Simulation summary

[GGA-PBEsol] TaCo₄Cu [F-43m] (remark: doubtful: two programs disagree under PBEsol): optical constant k at λ = 589 nm = 3.715, optical constant k at λ = 193 nm = 2.466
[GGA-PBEsol] Hf₃Ru₂Ir [P4/mmm]: C33 = 354.6 GPa, C44 = 81.85 GPa, Voigt-Reuss-Hill Poisson ratio ν_VRH = 0.336, longitudinal acoustic velocity (polycrystalline average) = 4.569 km/s, transverse wave speed cT in a polycrystalline solid = 2.272 km/s, Debye characteristic temperature from elastic data = 296.9 K
[r²SCAN] ordered Cd₀.₅Hg₀.₅AsP [C222], 2 + 2 superlattice: mean atomic volume = 24.1 Å³ per atom
[r²SCAN] Mn₂Cu₅Ni₅ [Pmm2], 1 + 1 superlattice (remark: not the ground state): density of states N(E) averaged over approximately EF ± 0.4 eV = 0.664 states/eV per atom, spin polarisation of the electronic states near the Fermi level = -43.94 %, largest atomic spin magnetic moment = 3.869 μB